Computed values

Calculations on ZnTe, doped with 10^18.8 cm⁻³ P and 10^17.5 cm⁻³ S, grown at 1000 °C with anion share 0.1 with VASP (PBEsol with hybrid band edges) yield a log10 p (cm^-3) of 18.78, a log₁₀ of the concentration of compensating charges in cm⁻³ of 17.45 and a dopant chemical potential relative to saturation of -0.346 eV.
Calculations on Sillén X1 phase BaBiBrO2 with HSE yield a computed minimum direct band gap of 4.33 eV.
Calculations on the 4H polytype of SiC containing 10^17.2 Al atoms/cm³ and 10^20 Sn atoms/cm³ as dopants after growth at 1200 °C in a 10^−1 bar hydrogen ambient with anion share 1 with VASP (PBEsol with hybrid band edges) (remark: hydrogen from H2 or its compound with the anion, whichever gives it the lower chemical potential) yield a log10 p (cm^-3) of 15.42, an acceptor transition level relative to the VBM of 0.354 eV, a log₁₀ of the concentration of compensating charges in cm⁻³ of 12.67 and a dopant chemical potential relative to saturation of 1.63 eV.
With r²SCAN, we obtain for a H interstitial defect in Ca5Pt3 (No. 140) a binding energy (BE) of one additional H atom of 0.60 eV, a partial atomic volume of a single added H atom of -3.3 Å³ and a change in total magnetic moment of the cell on adding one H atom of 0.00 μ_B.
With HSE, we obtain for Sc2Se4Sr (No. 62) a computed energy band gap of 1.7 eV.
With RPBE, we obtain for Pt/Ru(0001), 300 °C, 100 Pa a lowest energy of exchange with the subsurface layer of 0.93 eV, an energy barrier for O + H of 0.73 eV and an energy barrier for the OH + H reaction of 0.31 eV.
Calculations on Ga2Pd6Pr3 (No. 229) with r²SCAN (remark: 4f moments left out) yield a net magnetic moment μ of 0.0 Bohr magnetons per atom.
Calculations on CaLaNi3 (Aem2) with r²SCAN yield a mass density of 6.42 g cm⁻³, a formation energy ΔE_cp relative to the most competing phases of 5 meV/atom, a cohesive energy of the solid of 4.20 eV per atom and a total density of states (TDOS) at E_F of 0.68 per eV per atom.
Calculations on a 2H-C layer 10 µm thick doped at 2×10¹⁵ cm⁻³ with Band-to-band tunnelling model with HSE06 gap and PBE momentum matrix elements (remark: an upper limit) yield a log10 of the tunneling current density at breakdown of -20 A/cm².
With r²SCAN, we obtain for spinel magnesium thioindate a net magnetic moment μ of 0.0 Bohr magnetons per atom.
With TASK, we obtain for Os2TiSi (Fm-3m) a computed min. direct gap minus E_g (TASK mGGA) of 0.44 eV.
Calculations on B incorporated on the Si sublattice in 4H-carborundum (No. 186) with the study of a defect (r2SCAN, against HSE06's band edges) yield a ΔE_f of the defect at midgap under optimal growth conditions for its formation of 1.38 eV.